{"compound": "ZnInAlS4", "space_group": "I-4, no. 82", "method": "r2SCAN meta-GGA", "electrons per atom (filled shells, S 3p)": 4.8, "band centre from the valence band top (filled shells, S 3p) [eV]": -1.96}
{"compound": "C11H9CuIN3O", "space_group": "P-1, no. 2", "method": "r2SCAN+rVV10", "electrons per atom (filled shells, N 2p)": 3.2, "band centre from the valence band top (filled shells, N 2p) [eV]": -5.66, "electrons per atom (filled shells, H 1s)": 0.6, "band centre from the valence band top (filled shells, H 1s) [eV]": -7.24, "electrons per atom (filled shells, I 5p)": 5.5, "band centre from the valence band top (filled shells, I 5p) [eV]": -2.61}
{"compound": "AgAu4Ga", "space_group": "Imma", "method": "r2SCAN meta-GGA", "electrons per atom (filled shells, Ga 4p)": 2.3, "band centre from the Fermi level (filled shells, Ga 4p) [eV]": -4.52}
{"compound": "U2Fe12P7", "space_group": "P-6, no. 174", "method": "r2SCAN meta-GGA", "electrons per atom (filled shells, U 6d)": 3.2, "electrons per atom (filled shells, U 5f)": 2.9, "band centre from the Fermi level (filled shells, U 5f) [eV]": -1.04, "electrons per atom (filled shells, Fe 3d)": 6.9, "band centre from the Fermi level (filled shells, Fe 3d) [eV]": -2.35, "electrons per atom (filled shells, P 3p)": 3.6}
{"compound": "AcCr4Se8", "space_group": "R-3m, no. 166", "method": "r2SCAN+rVV10", "electrons per atom (filled shells, Cr 3d)": 4.7, "band centre from the Fermi level (filled shells, Cr 3d) [eV]": -2.09, "electrons per atom (filled shells, Ac 6d)": 1.7, "electrons per atom (filled shells, Ac 5f)": 0.4, "band centre from the Fermi level (filled shells, Ac 5f) [eV]": -2.29, "electrons per atom (filled shells, Se 4p)": 4.6}
{"compound": "K4Na2AsP", "space_group": "P-6m2, no. 187", "method": "r2SCAN+rVV10", "electrons per atom (filled shells, P 3p)": 4.8, "band centre from the valence band top (filled shells, P 3p) [eV]": -0.52}
{"compound": "Cu2CoTi3S8", "space_group": "R-3m", "method": "r2SCAN meta-GGA", "electrons per atom (filled shells, Cu 3d)": 9.6, "band centre from the Fermi level (filled shells, Cu 3d) [eV]": -2.61, "electrons per atom (filled shells, Co 3d)": 7.7, "band centre from the Fermi level (filled shells, Co 3d) [eV]": -1.88, "electrons per atom (filled shells, Ti 3d)": 2.6, "band centre from the Fermi level (filled shells, Ti 3d) [eV]": -3.46}
{"compound": "BaMn2F6", "space_group": "P-31m, no. 162", "method": "r2SCAN+U", "electrons per atom (filled shells, Ba 5p)": 6.0, "band centre from the valence band top (filled shells, Ba 5p) [eV]": -11.43, "electrons per atom (filled shells, Mn 3d)": 5.1, "band centre from the valence band top (filled shells, Mn 3d) [eV]": -1.89, "electrons per atom (filled shells, F 2p)": 5.8, "band centre from the valence band top (filled shells, F 2p) [eV]": -4.40}
{"compound": "CsSCN", "space_group": "Pnma", "method": "r2SCAN+rVV10", "electrons per atom (filled shells, S 3p)": 4.4, "band centre from the valence band top (filled shells, S 3p) [eV]": -1.66}
{"compound": "Lu3Tl5", "space_group": "Cmcm", "method": "r2SCAN meta-GGA", "electrons per atom (filled shells, Tl 6p)": 2.0, "band centre from the Fermi level (filled shells, Tl 6p) [eV]": -2.87}
{"compound": "NH4Te2", "space_group": "I-42m", "method": "r2SCAN+rVV10", "electrons per atom (filled shells, Te 5p)": 4.3, "band centre from the Fermi level (filled shells, Te 5p) [eV]": -2.57}
{"compound": "Na4ThW4O16", "space_group": "I4_1/a, no. 88", "method": "r2SCAN meta-GGA", "electrons per atom (filled shells, Th 6d)": 1.3, "band centre from the valence band top (filled shells, Th 6d) [eV]": -3.20, "electrons per atom (filled shells, Th 5f)": 0.6, "band centre from the valence band top (filled shells, Th 5f) [eV]": -1.98, "electrons per atom (filled shells, W 5d)": 3.2, "band centre from the valence band top (filled shells, W 5d) [eV]": -3.29}
{"compound": "C7H5Cl3O", "space_group": "P2_1/c, no. 14", "method": "r2SCAN+rVV10", "electrons per atom (filled shells, Cl 3p)": 5.1, "band centre from the valence band top (filled shells, Cl 3p) [eV]": -2.95}
{"compound": "Ba4TiAs4", "space_group": "P4_2/nmc, no. 137", "method": "r2SCAN+rVV10", "electrons per atom (filled shells, Ba 5p)": 6.0, "band centre from the valence band top (filled shells, Ba 5p) [eV]": -13.25, "electrons per atom (filled shells, Ti 3d)": 2.8, "band centre from the valence band top (filled shells, Ti 3d) [eV]": -1.57, "electrons per atom (filled shells, As 4s)": 1.8, "band centre from the valence band top (filled shells, As 4s) [eV]": -9.36}
{"compound": "Cs4SnSiSe6", "space_group": "Cm", "method": "r2SCAN+rVV10", "electrons per atom (filled shells, Se 4p)": 4.8, "band centre from the valence band top (filled shells, Se 4p) [eV]": -1.37}
{"compound": "Y4Ru3Pd", "space_group": "P4/mmm", "method": "r2SCAN meta-GGA", "electrons per atom (filled shells, Y 4d)": 2.0, "band centre from the Fermi level (filled shells, Y 4d) [eV]": -1.90, "electrons per atom (filled shells, Ru 4d)": 7.5, "band centre from the Fermi level (filled shells, Ru 4d) [eV]": -1.48, "electrons per atom (filled shells, Pd 4d)": 9.3, "band centre from the Fermi level (filled shells, Pd 4d) [eV]": -3.25}